the gas-phase formation of ScBr2I and HBr from ScBr3 and HI by protonolysis was studied in collision-limit rate theory on PBE0-D3(BJ)//ωB97X-D3(BJ) (remark: the same calculation in ωB97M-V missed its lab check on rates; no saddle was found, and the real rate may be far lower), where its log10 of the upper-bound bimolecular rate constant in cm³/(molecule·s) at 100 °C (high-pressure limit) equals -10.6, its log10 of the upper-bound bimolecular rate constant in cm³/(molecule·s) at 200 °C (high-pressure limit) equals -10.3, its log10 of the upper-bound bimolecular rate constant in cm³/(molecule·s) at 300 °C (high-pressure limit) equals -10.1 and its log10 of the upper-bound bimolecular rate constant in cm³/(molecule·s) at 400 °C (high-pressure limit) equals -10.0.